| Formula | Functional | Remark | Result |
|---|---|---|---|
| a-Fe$_{74}$B$_{26}$ | r2SCAN meta-GGA | a learned potential made the glass | density 7.238 g/cm³; mean number of nearest neighbours 12.1; average bond distance 2.437 Å; formation energy per atom (E$_{form}$) -0.0106 eV/atom |
| non-crystalline Si$_{30}$Te$_{50}$Se$_{20}$ | r²SCAN+rVV10 | a learned potential made the glass | density 4.238 g/cm³; Young's modulus of elasticity 16.1 GPa; mean number of nearest neighbours 2.62; average bond distance 2.488 Å; formation energy per atom (E$_{form}$) -0.0944 eV/atom |
| non-crystalline Ge$_{14}$Te$_{36}$Se$_{25}$S$_{25}$ | r²SCAN+rVV10 | a learned potential made the glass | density 4.432 g/cm³; Young's modulus of elasticity 17.4 GPa; mean number of nearest neighbours 2.36; average bond distance 2.465 Å; formation energy per atom (E$_{form}$) -0.0446 eV/atom |
| amorphous Sb25Se54Te21 | r²SCAN+rVV10 | a learned potential made the glass | density 5.277 g/cm³; Young's modulus of elasticity 19.5 GPa; average bond distance 2.653 Å; formation energy per atom (E$_{form}$) -0.0746 eV/atom |
| amorphous Ti84Pb8W8 oxide | r²SCAN+rVV10 | a learned potential made the glass | density 4.768 g/cm³; Young's modulus of elasticity 99.5 GPa; average cation coordination number 5.74; average bond distance 2.003 Å; formation energy per atom (E$_{form}$) -3.08 eV/atom |
| non-crystalline 67TiO$_{2}$·33SiO$_{2}$ | r²SCAN+rVV10 | a learned potential made the glass | density 3.297 g/cm³; Young's modulus of elasticity 86.7 GPa; average cation coordination number 4.85; average bond distance 1.828 Å; formation energy per atom (E$_{form}$) -3.16 eV/atom |
| non-crystalline Ga$_{20}$Ge$_{35}$Sb$_{15}$Te$_{30}$ | r²SCAN+rVV10 | a learned potential made the glass | density 5.471 g/cm³; Young's modulus of elasticity 44.1 GPa; mean number of nearest neighbours 3.44; average bond distance 2.630 Å; formation energy per atom (E$_{form}$) -0.0107 eV/atom |
| non-crystalline 76.2TiO$_{2}$·10.5Nb$_{2}$O$_{5}$·13.3HfO$_{2}$ | r²SCAN+rVV10 | a learned potential made the glass | density 4.793 g/cm³; Young's modulus of elasticity 116 GPa; average cation coordination number 5.73; average bond distance 1.970 Å; formation energy per atom (E$_{form}$) -3.25 eV/atom |
| non-crystalline Si$_{0.5}$Al$_{0.29}$Y$_{0.21}$O$_{1.453}$N$_{0.198}$ | r²SCAN+rVV10 | a learned potential made the glass | density 3.266 g/cm³; Young's modulus of elasticity 108 GPa; average cation coordination number 4.62; average bond distance 1.887 Å; formation energy per atom (E$_{form}$) -2.97 eV/atom |
| amorphous Si79Al13Y8 oxynitride with 50% N | r²SCAN+rVV10 | a learned potential made the glass | density 2.987 g/cm³; Young's modulus of elasticity 148 GPa; average cation coordination number 4.15; average bond distance 1.784 Å; formation energy per atom (E$_{form}$) -2.02 eV/atom |
| non-crystalline Ga$_{14}$Si$_{19}$Sb$_{31}$Te$_{36}$ | r²SCAN+rVV10 | a learned potential made the glass | density 5.243 g/cm³; Young's modulus of elasticity 32.6 GPa; mean number of nearest neighbours 3.15; average bond distance 2.679 Å; formation energy per atom (E$_{form}$) -0.00613 eV/atom |
| non-crystalline 60La$_{2}$O$_{3}$·40Ta$_{2}$O$_{5}$ | r²SCAN+rVV10 | a learned potential made the glass | density 6.995 g/cm³; Young's modulus of elasticity 86.2 GPa; average cation coordination number 6.65; average bond distance 2.326 Å; formation energy per atom (E$_{form}$) -3.51 eV/atom |
| a-Co$_{43}$Fe$_{34}$B$_{23}$ | r2SCAN meta-GGA | a learned potential made the glass | density 7.813 g/cm³; mean number of nearest neighbours 12.1; average bond distance 2.421 Å; formation energy per atom (E$_{form}$) -0.00763 eV/atom |
| a-Fe$_{55}$Zr$_{12}$B$_{33}$ | r2SCAN meta-GGA | a learned potential made the glass | density 6.899 g/cm³; mean number of nearest neighbours 11.5; average bond distance 2.469 Å; formation energy per atom (E$_{form}$) -0.112 eV/atom |
| non-crystalline 65.9ZnO·18.3In$_{2}$O$_{3}$·12.2SiO$_{2}$·3.7Ga$_{2}$O$_{3}$ | r²SCAN+rVV10 | a learned potential made the glass | density 5.608 g/cm³; Young's modulus of elasticity 95.9 GPa; average cation coordination number 4.62; average bond distance 2.013 Å; formation energy per atom (E$_{form}$) -1.83 eV/atom |
| a-Fe$_{51}$Ni$_{34}$B$_{15}$ | r2SCAN meta-GGA | a learned potential made the glass | density 7.843 g/cm³; mean number of nearest neighbours 12.2; average bond distance 2.465 Å; formation energy per atom (E$_{form}$) 0.00611 eV/atom |
| non-crystalline 46.3La$_{2}$O$_{3}$·38.9Ta$_{2}$O$_{5}$·14.8ZrO$_{2}$ | r²SCAN+rVV10 | a learned potential made the glass | density 7.144 g/cm³; Young's modulus of elasticity 94.8 GPa; average cation coordination number 6.72; average bond distance 2.293 Å; formation energy per atom (E$_{form}$) -3.50 eV/atom |
| amorphous Si52B38P10 oxide | r²SCAN+rVV10 | a learned potential made the glass | density 2.137 g/cm³; Young's modulus of elasticity 46.2 GPa; average cation coordination number 3.66; average bond distance 1.531 Å; formation energy per atom (E$_{form}$) -2.73 eV/atom |
| non-crystalline Ge$_{25}$Te$_{40}$Se$_{35}$ | r²SCAN+rVV10 | a learned potential made the glass | density 4.871 g/cm³; Young's modulus of elasticity 17.5 GPa; mean number of nearest neighbours 2.53; average bond distance 2.530 Å; formation energy per atom (E$_{form}$) -0.0665 eV/atom |
| non-crystalline Ge$_{30}$Si$_{5}$Te$_{20}$S$_{45}$ | r²SCAN+rVV10 | a learned potential made the glass | density 3.613 g/cm³; Young's modulus of elasticity 19.5 GPa; mean number of nearest neighbours 2.69; average bond distance 2.354 Å; formation energy per atom (E$_{form}$) -0.229 eV/atom |
| a-Fe$_{66}$Co$_{10}$B$_{24}$ | r2SCAN meta-GGA | a learned potential made the glass | density 7.401 g/cm³; mean number of nearest neighbours 12.2; average bond distance 2.446 Å; formation energy per atom (E$_{form}$) -0.00637 eV/atom |
| non-crystalline Si$_{0.6}$Mg$_{0.34}$Ti$_{0.06}$O$_{1.048}$N$_{0.408}$ | a learned potential | - | density 2.754 g/cm³; atomic density (N) 80.70 atoms/nm³; average cation coordination number 4.325 |
| non-crystalline 63SiO$_{2}$·37MgO | r²SCAN+rVV10 | a learned potential made the glass | density 2.602 g/cm³; Young's modulus of elasticity 85.2 GPa; average cation coordination number 4.24; average bond distance 1.787 Å; formation energy per atom (E$_{form}$) -2.97 eV/atom |
| amorphous Ca70La20Mg10 | r2SCAN meta-GGA | a learned potential made the glass | density 2.406 g/cm³; mean number of nearest neighbours 12.3; average bond distance 3.841 Å; formation energy per atom (E$_{form}$) 0.0787 eV/atom |
| non-crystalline 60.5HfO$_{2}$·16.3Nb$_{2}$O$_{5}$·23.3BaO | r²SCAN+rVV10 | a learned potential made the glass | density 6.923 g/cm³; Young's modulus of elasticity 91.9 GPa; average cation coordination number 6.36; average bond distance 2.244 Å; formation energy per atom (E$_{form}$) -3.42 eV/atom |
| amorphous La74Zr26 oxynitride with 15% N | r²SCAN+rVV10 | a learned potential made the glass | density 5.974 g/cm³; Young's modulus of elasticity 84.6 GPa; average cation coordination number 6.11; average bond distance 2.388 Å; formation energy per atom (E$_{form}$) -3.32 eV/atom |
| a-Co$_{63}$Ti$_{14}$Ta$_{12}$B$_{11}$ | r2SCAN meta-GGA | a learned potential made the glass | density 9.460 g/cm³; average bond distance 2.557 Å; formation energy per atom (E$_{form}$) -0.0819 eV/atom |
| non-crystalline SiO$_{1.042}$N$_{0.639}$ | r²SCAN+rVV10 | a learned potential made the glass | density 2.678 g/cm³; Young's modulus of elasticity 147 GPa; average cation coordination number 3.99; average bond distance 1.679 Å; formation energy per atom (E$_{form}$) -2.11 eV/atom |
| a-W$_{35}$Mo$_{15}$Co$_{12}$B$_{38}$ | r2SCAN meta-GGA | a learned potential made the glass | density 12.95 g/cm³; mean number of nearest neighbours 11.3; average bond distance 2.533 Å; formation energy per atom (E$_{form}$) 0.00210 eV/atom |
| amorphous Si90Ca10 oxide | r²SCAN+rVV10 | a learned potential made the glass | density 2.323 g/cm³; Young's modulus of elasticity 67.4 GPa; average cation coordination number 4.16; average bond distance 1.725 Å; formation energy per atom (E$_{form}$) -3.01 eV/atom |
| non-crystalline Hf$_{0.62}$Al$_{0.38}$O$_{1.272}$N$_{0.359}$ | r²SCAN+rVV10 | a learned potential made the glass | density 7.693 g/cm³; Young's modulus of elasticity 163 GPa; average cation coordination number 5.43; average bond distance 2.027 Å; formation energy per atom (E$_{form}$) -3.07 eV/atom |
| non-crystalline 67.5SiO$_{2}$·10.7K$_{2}$O·7.7P$_{2}$O$_{5}$·14.2GeO$_{2}$ | r²SCAN+rVV10 | a learned potential made the glass | density 2.479 g/cm³; Young's modulus of elasticity 45.6 GPa; average cation coordination number 4.55; average bond distance 1.975 Å; formation energy per atom (E$_{form}$) -2.66 eV/atom |